| Formula | Symmetry | experimental value | Theory | Remark | ΔEf [eV atom⁻¹] |
|---|---|---|---|---|---|
| Co₃FePt₂ | P2/m | - | DFT-LDA | doubtful: it includes the strain energy of another functional's geometry | -0.01 |
| CGe₃PbSi₃ | Pmm2 | - | HSE06 hybrid DFT | - | 0.31 |
| Hg₂MgS₄Zn | P3m1 | - | DFT (PBEsol) | - | -0.63 |
| CoS | F4̄3m | CoS (P63/mmc): formation enthalpy = -0.429 eV/atom | r2SCAN+rVV10 | - | -0.36 |
| AlLaSn | P6₃/mmc | - | r2SCAN+SOC | - | -0.68 |
| CdNaPSe₄ | I4̄ | - | MACE-MPA-0 (machine-learned potential) | doubtful: it relaxed to a cell whose proportions differ from the given one's by over 8% | -0.46 |
| SnO2 | Pnma | SnO2 (rutile, P42/mnm): formation enthalpy = -138.8 kcal/mol | SevenNet-l3i5 (machine-learned potential) | - | -1.50 |
| Al₃CuTa₂ | R3̄m | - | rVV10 | - | -0.37 |
| BaLa₃Zn₂ | P4mm | - | r2SCAN meta-GGA | - | -0.18 |
| MgAuIn | F-43m | - | PET-OMat-S (machine-learned potential) | - | -0.42 |
| AlAuZr | F4̄3m | - | PET-OMAD-S (machine-learned potential) | - | -0.59 |
| Cu2CdSiSeTe3 | Cm | - | r2SCAN meta-GGA | - | -0.28 |
| Al₂BaGeIn | Imm2 | - | optB88-vdW | doubtful: it includes the strain energy of another functional's geometry | -0.38 |
| Be₂Cd₄STe₅ | P3m1 | - | HSE06 hybrid DFT | doubtful: it includes the strain energy of another functional's geometry | -0.45 |
| Cl₆CuLiSr | P312 | - | DFT (PBEsol) | - | -1.38 |
| Au2InSn2Sb | P-4m2 | - | SOGGA | - | -0.13 |
| NNb₃P₃Ta | Cm | - | optB88-vdW | doubtful: it includes the strain energy of another functional's geometry | -0.96 |
| Ba₄BiITe₂ | I4/mmm | - | r2SCAN meta-GGA | - | -1.88 |
| AsMg₄N₆P | Cm | - | DFT (PBEsol) | - | -0.80 |
| GeMo₂Sb₂Si | P4̄m2 | - | optB86b-vdW | - | -0.04 |
| GeRu₂Si | Fm3̄m | - | DFT (PBEsol) | - | -0.48 |
| Ge4As7N | R3 | - | r2SCAN meta-GGA | - | 0.26 |
| AuPSr₂ | R3̄m | - | r2SCAN+D3(BJ) | doubtful: it includes the strain energy of another functional's geometry | -1.03 |
| Co₄PdSc₅ | P4/mmm | - | DFT (PBEsol) | - | -0.47 |